DFT results

hybrid DFT (HSE06) run on ScY₃Mg₂ [#123], (101) surface plane, 10.4 Å film finished: computed bandgap energy = 0.0 eV
rev-vdW-DF2 run on VHfS₂Te₂ [#10] finished: mean interlayer spacing ⟨d⟩ = 6.400 Å
MACE-MPA-0 (machine-learned potential) run on AlGaNSb [#9] finished: G_Hill = 24.64 GPa, modulus of elasticity (Hill average) = 66.88 GPa, Poisson's ratio (Hill) = 0.357, longitudinal sound velocity v_l (polycrystalline) = 4.614 km s⁻¹, aggregate shear-wave velocity V_S = 2.175 km s⁻¹, θ_D from the mean sound velocity = 275.4 K
DFT-LDA run on Ga₃AgBa₂ [#69] finished: density of electronic states g(E) within roughly 0.4 eV on either side of the Fermi level = 0.713 states/eV per atom